DFT results

Q: What does r²SCAN give for the S_O-H_i associate in α-quartz silica [P3221] (charge +1, C1 symmetry, local vibrational mode: the 2nd highest of 2, a bend or wag of H across its bond to S, in a phonon gap) (remark: may lie within the host's longitudinal optical band)?
A: The kinetic energy distribution (KED) fraction for the H atom in the defect is 0.76, the squared amplitude of the normalised mass-weighted eigenvector on one S atom at a distance of 1.36 Å from the defect H is 0.03 and the vibration angle of the defect's H atom with respect to the c-axis is 52 deg.

Task: estimate the transition-state theory on PBE0-D3(BJ) result for the gas-phase reaction SiMe3(NEt2) + HF → SiMe3F + HNEt2 (remark: not checked against measurements; the barrier from the reactants' complex may be much higher).
Answer: log10 of the reaction frequency per molecule (s⁻¹) in 100 Pa of co-reactant at 200 °C 0.2, log10 of the reaction frequency per molecule (s⁻¹) in 100 Pa of co-reactant at 300 °C 0.5 and log10 of the reaction frequency per molecule (s⁻¹) in 100 Pa of co-reactant at 400 °C 0.7

Q: What does HSE06 give for interstitial B in zinc-blende GaAs [F-43m] (with the pure elements as reservoirs) (remark: a lower state may be missing; not checked against measurements)?
A: The formation energy ΔEf with the Fermi level at the center of the bandgap is 3.99 eV, the most stable charge state with the Fermi level at midgap is 1 e, the energy of formation for net charge +1 with the electron chemical potential at the VBM is 3.31 eV and the energy of formation for net charge -1 with the electron chemical potential at the VBM is 5.48 eV.

Q: What does HSE06 give for V_O with added H near the a-Al2O3/a-InGa3Zn2O8 interface (2.6 Å into the a-InGa3Zn2O8 from interface 1) (remark: one site in one model; a metastable level; the passivant doesn't stay bonded at the defect; this method missed its lab check)?
A: The Fermi level above the amorphous InGa3Zn2O8 VBM at which charge states +2 and +1 have equal formation energy is 1.75 eV.

Q: What does HISS give for the V_In-V_O associate in monoclinic IGZO [P2/m] (cation-ordered, In site with 6 O neighbours (mean 2.19 Å) and O site with 3 In + 1 Zn neighbours (mean 2.12 Å), moment 1 μB in charge state +2 and 2 μB in charge state +1, metastable configuration at charge +2) (remark: may be a broken-symmetry spin state; one charge is never the lowest (negative U); from an extrapolated curve; such values missed their lab check)?
A: The relaxation energy in charge state +2, from the equilibrium geometry of charge state +1 is 1.20 eV and the HR factor, q = +2, starting at the q = +1 geometry is 36.

Q: What does GGA-PBEsol give for ZrO2 (polar orthorhombic Pca2₁) doped with Er on 12.5% of the cation sublattice and charge-balanced by vacancies on 3.12% of O sites (fully relaxed Zr28Er4O62 supercell, one special quasi-random structure) (remark: not checked against measurements; a more distorted form of the stress-free polar phase is lower)?
A: The a is 5.267 Å, the lattice parameter b is 5.086 Å and the unit-cell edge c is 5.135 Å.

Task: estimate the LC-ωPBE-D3(BJ)/SMD//B3LYP-D4 result for Si-O bond cleavage in Si(OH)3-OH by HF in aqueous solution (1 further explicit water, etchant at 1 mol/L, associative path) (remark: this method missed its lab check).
Answer: Gibbs free energy barrier at 25 °C (largest rise from the reactants or any preceding minimum) 82.4 kJ/mol and log10 of the Eyring rate constant per bond (s⁻¹) at 25 °C and 1 M etchant -1.6

Task: estimate the HSE06 on r2SCAN geometries result for an O atom (bonded to 2 In and 1 Ga at 1.80 to 2.15 Å) (the higher in coupling of 2 such) in amorphous InGaZnO_x (In/Ga/Zn molar ratio 2/1/1) (pristine, quenched model 3) (remark: such values missed their lab check; a learned potential made the glass).
Answer: C_Q(¹⁷O) 5.88 MHz

Task: estimate the BEEF-vdW on rescaled rev-vdW-DF2 geometries result for Ni in place of one Al atom in the top plane of the Al/Ni-terminated NiAl(110) surface (remark: the same calculation in rev-vdW-DF2 missed its lab check on pure metals).
Answer: substitution energy relative to bulk Al and ferromagnetic bulk Ni 1.39 eV and E_segr from a like site at 4.2 Å depth to this site (negative if exothermic) 0.31 eV

Task: estimate the r2SCAN+rVV10 result for a free-standing SnO2(001) thin film (rutile, P42/mnm, 8 cation layers) (uncovered surfaces) (remark: not checked against measurements; the k-mesh can miss a band edge).
Answer: bulk-referenced electron affinity (average of the two surfaces) 4.91 eV

Task: estimate the optB88-vdW//rev-vdW-DF2 result for splitting of Mo(C6H6)(CO)2* into co-products Mo(CO)2* and C6H6* on the (110) face of molybdenum (remark: this method puts whole depositions too far uphill).
Answer: reaction energy with each species adsorbed separately -0.03 eV

Task: estimate the HSE06 ΔSCF on r2SCAN+rVV10 geometries result for a B atom (bonded to 3 Cl, and to O of the surface) of intact adsorbed BCl3 on Si(100)-(2×1):H,OH with one of each on every dimer and all OH along the same edge of the row (coverage = 0.85/nm2) (remark: not checked against measurements; at best metastable, as a reacted form is lower).
Answer: boron 1s core-electron binding energy shift (ΔCEBE) from B bonded to 3 Cl in gaseous BCl3 -2.43 eV